{"formula": "amorphous multicomponent oxide with In, Ga and Zn cations in a mole ratio of 1:4:1", "case": "Zn atom (neighbours O at 1.91, 1.96, 2.02 and 2.08 Å; nearest metal Ga at 2.80 Å), no defects, quench #7", "xc": "r2SCAN ΔSCF", "remark": "not checked against measurements; a learned potential made the glass", "Zn 2p core-level binding energy shift relative to the Zn average in the defect-free film [eV]": 0.29}
{"formula": "bare NiSi(010), in the setting Pnma, whose b is the shortest axis", "case": "C atom (bonded to 3 H and O; one of 4 alike) of intact adsorbed Ti(OMe)4, coverage 0.89 per nm²", "xc": "RPBE ΔSCF on r2SCAN+rVV10 geometries", "remark": "not checked against measurements; the thin slab distorts; the surface is metastable, as it has a lower form; partly dissociated, with a bond stretched by over 18%", "core-level C 1s binding-energy shift (relative to C bonded to 3 H and O in gaseous Ti(OMe)4, after adding the adsorbate-free surface's work function) [eV]": -0.56}